First-principles data

rock-salt TiN [Fm-3m], Ba substituting for Ti, 1 in 27 by r2SCAN -> lattice constant a 4.290 Å, mean distance from the doped site to its 6 nearest neighbours 2.409 Å, change in volume per atom 4.124 %
Ag₄AuBa₅ [P4/mmm] by r2SCAN -> lattice constant a 4.072 Å, lattice constant c 20.24 Å, density 6.509 g/cm³, mean distance to the nearest neighbour 3.506 Å, shortest distance between two atoms 3.465 Å
ordered In₀.₅Al₀.₅As₀.₂₅Sb₀.₇₅ [C2] by r2SCAN -> lattice constant a 8.801 Å, lattice constant b 12.47 Å, lattice constant c 6.238 Å
BaIrPdO6 [P312] by r2SCAN -> lattice constant a 5.228 Å, lattice constant c 5.767 Å
Ba2ZnSn [P21/m] by r2SCAN -> lattice constant a 7.074 Å, lattice constant b 4.839 Å, lattice constant c 9.491 Å, density 4.979 g/cm³, mean distance to the nearest neighbour 3.232 Å, β of the conventional cell 109.6 °
FeGa₃ (iron trigallide) [P4₂/mnm], substitutional nitrogen on the gallium site (3-fold site), 1 in 24 by PBEsol -> lattice constant a 6.168 Å, lattice constant c 6.472 Å, mean distance from the doped site to its 3 nearest neighbours 1.863 Å, change in volume per atom -0.070 %
anticotunnite lithium oxide by r2SCAN -> lattice constant a 5.054 Å, lattice constant b 3.085 Å, lattice constant c 5.820 Å
ordered Sn₀.₅Ge₀.₂₅Si₀.₂₅O₂ [Imm2] by HSE06 -> lattice constant a 6.419 Å, lattice constant b 6.448 Å, lattice constant c 5.956 Å
O₅RuW [Amm2], substitutional nitrogen on the oxygen site (next to 1 Ru and 2 W), under -0.75% of biaxial strain in the (100) plane (on the ordered crystal's own axes), 10% N by PBEsol -> lattice constant a 3.741 Å, lattice constant b 3.880 Å, lattice constant c 12.20 Å, mean distance from the doped site to its 3 nearest neighbours 1.953 Å, change in volume per atom 0.117 %
U₃O₈ (triuranium octaoxide) [Cmmm] by PBEsol -> lattice constant a 6.934 Å, lattice constant b 11.48 Å, lattice constant c 4.125 Å, density 8.516 g/cm³, mean distance to the nearest neighbour 2.088 Å, shortest distance between two atoms 2.062 Å; vs experimental value: U3O8 (pitchblende): density 8300 kg/m³ (298 K)
La2AuZnSi2 [P-6m2], K substituting for La, 1 in 8 by r2SCAN -> lattice constant a 4.292 Å, lattice constant c 8.774 Å, mean distance from the doped site to its 12 nearest neighbours 3.372 Å, change in volume per atom 0.662 %
BaMgS2O8 [R-3] by r2SCAN -> lattice constant a 4.903 Å, lattice constant c 21.96 Å
CuSn₃Sr₃ [P1̄] by r2SCAN -> lattice constant a 4.866 Å, lattice constant b 6.361 Å, lattice constant c 15.09 Å
C₆Hf₅Sc [C2/m], substitutional zirconium on the hafnium site (site 1 of 3), 1 in 20 by r2SCAN -> lattice constant a 5.692 Å, lattice constant b 9.853 Å, lattice constant c 5.691 Å, mean distance from the doped site to its 6 nearest neighbours 2.332 Å, change in volume per atom 0.197 %
Mg₁₅Sc [P6̄m2] by r2SCAN -> lattice constant a 6.413 Å, lattice constant c 10.22 Å
tetragonal scheelite BVO, substitutional nickel on the bismuth site, 1 in 4 by r2SCAN -> lattice constant a 5.036 Å, lattice constant c 11.51 Å, mean distance from the doped site to its 8 nearest neighbours 2.425 Å, change in volume per atom -4.240 %
B2 ruthenium aluminide, substitutional magnesium on the aluminum site, 1 in 16 by r2SCAN -> lattice constant a 2.989 Å, mean distance from the doped site to its 8 nearest neighbours 2.631 Å, change in volume per atom 0.688 %
Al₃Co₂Ir [P4/mmm] by PBEsol -> lattice constant a 2.896 Å, lattice constant c 8.593 Å
WPt6Au [P4/mmm] by r2SCAN -> lattice constant a 3.975 Å, lattice constant c 7.864 Å
Au₄Ba₂SbSn₃ [C222], substitutional lithium on the gold site (site 1 of 3), 1 in 12 by PBEsol -> lattice constant a 6.754 Å, lattice constant b 6.794 Å, lattice constant c 11.21 Å, mean distance from the doped site to its 4 nearest neighbours 2.832 Å, change in volume per atom 0.044 %
TaRhCo2 [P4/mmm], Ni substituting for Rh, 12.5% Ni by r2SCAN -> lattice constant a 3.713 Å, lattice constant c 3.650 Å, mean distance from the doped site to its 12 nearest neighbours 2.581 Å, change in volume per atom -0.870 %
AsGaIn₅P₅ [Cm] by r2SCAN -> lattice constant a 15.38 Å, lattice constant b 4.131 Å, lattice constant c 9.887 Å
CSeTiZr [P6₃mc] by r2SCAN -> lattice constant a 3.380 Å, lattice constant c 12.10 Å
ScRhZn4 [F-43m], Ti substituting for Sc, 1 in 4 by r2SCAN -> lattice constant a 6.987 Å, mean distance from the doped site to its 16 nearest neighbours 2.911 Å, change in volume per atom -0.864 %
Zr2IrCo [R-3m] by r2SCAN -> lattice constant a 4.607 Å, lattice constant c 11.30 Å
Ca₂Ir₄MnP₃ [P4̄m2] by r2SCAN (remark: not the ground state) -> lattice constant a 4.030 Å, lattice constant c 10.05 Å
B2 AlIr, substitutional scandium on the iridium site, 1 in 16 by r2SCAN -> lattice constant a 3.013 Å, mean distance from the doped site to its 8 nearest neighbours 2.710 Å, change in volume per atom 2.042 %
CrPd₆Sn [P4/mmm] by r2SCAN -> lattice constant a 3.959 Å, lattice constant c 7.851 Å
HfNb₂Ta₂ [R3̄m] by r2SCAN -> lattice constant a 4.744 Å, lattice constant c 14.41 Å
stannite Cu₂HgSiTe₄ [I4̄2m], substitutional indium on the silicon site, 1 in 5 by r2SCAN -> lattice constant a 6.156 Å, lattice constant c 11.98 Å, mean distance from the doped site to its 4 nearest neighbours 2.781 Å, change in volume per atom 1.335 %
Ir2ZnGa [Fm-3m], Cd substituting for Ga, 1 in 8 by r2SCAN -> lattice constant a 6.044 Å, mean distance from the doped site to its 8 nearest neighbours 2.701 Å, change in volume per atom 1.377 %
Co₃Cu₃Fe₂ [P4̄m2], substitutional nickel on the cobalt site (next to 4 Co, 4 Cu and 4 Fe), 8.33% Ni by PBEsol -> lattice constant a 3.555 Å, lattice constant c 6.938 Å, mean distance from the doped site to its 12 nearest neighbours 2.487 Å, change in volume per atom 0.029 %